DFT results

HfTi3N in Amm2 was studied in PET-OMAD-S (machine-learned potential) (remark: doubtful: the cell and its end members may not have kept one structure), where its energy of mixing from Ti4N and Hf4N in the Cmmm structure equals 28.33 meV/atom.